Simulation summary

r²SCAN with HSE06 band edges predicts that a Ni interstitial defect in zinc(II) selenide (ZnSe) (under the most favourable growth conditions for the dopant, Δμ_Ni = 0 eV relative to the elemental phase) (remark: a lower state may be missing; the defect may not keep this charge in a larger cell; an unsure finite-size correction; not checked against measurements) has a formation energy with Fermi level at valence band top (charge +3) of 1.24 eV.